Computed values

* CrIr in P4/mmm, with the lattice vectors of VIr: WC+SOC computed band gap 0.0 eV
* Ge₃Ni₂RhSc₃ in Amm2, shear strain of +6.75% between the [001] and [010] directions: MS-PBEl computed band gap 0.0 eV
* Ge₂PbSi₅ in Pmm2: DFT-HSE06 computed band gap 0.4 eV
* BCdCl₂KO₃Zn in R3, external pressure of 0.5 GPa: DFT-HSE06 computed band gap 4.7 eV
* MgS₅Sr₄ in I4/mmm: DD-PBE0 computed band gap 3.6 eV
* SnS2O8 in C2/m, at 3 GPa: DFT-HSE06 computed band gap 4.8 eV
* ordered ZnIn₁.₅Al₀.₅O₄ in R-3m: DFT-PBEsol computed band gap 1.6 eV
* HfZr5GaSb2 in Amm2, -1% biaxial strain in the (001) plane: DFT-PBEsol computed band gap 0.0 eV
* Ba₃OP₂Zn in P4/mmm, external pressure of 1.5 GPa: GW (G₀W₀@r2SCAN) computed band gap 1.3 eV
* TaRu in P4/mmm, +1.5% uniaxial strain along [001]: DFT (LDA) computed band gap 0.0 eV
* Sn2Si4C3Ge3 in Pmm2, +1% biaxial strain in the (010) plane: BEEF-vdW computed band gap 0.0 eV
* H₈HfSn₂ in C2/m: DFT-HSE06 computed band gap 0.0 eV
* ordered Ge₁.₂₅Si₁.₇₅C in Pm, external pressure of 10 GPa: TM computed band gap 0.0 eV
* S₃SeVW in P3m1, external pressure of 4 GPa: HISS computed band gap 0.0 eV
* C2H12F6N6Ti in C2/m: evGW@r2SCAN computed band gap 8.8 eV
* MoSeTe₃Zr in P3m1, shear strain of +2.25% between the [11-20] and [0001] directions: OFR2 computed band gap 0.0 eV